Calculated properties

compound  system  method  distance from Hf to its nearest bonded F neighbour [Å]  largest bonded Hf–F distance [Å]  smallest r(Hf–O) to a substrate atom [Å]  distance from Hf to the farthest surface O atom bonded to it [Å]  height along the surface normal, measured from the adsorbate-free slab's topmost heavy atom [Å]
α-cristobalite SiO2(101) surface with 4.9 single silanol groups per nm²  Hf atom (bonded to 4 F, and to 2 O of the surface) of intact adsorbed HfF4, coverage 0.61 × 10¹⁴ cm⁻²  r2SCAN+rVV10  1.89  1.97  2.36  2.37  1.5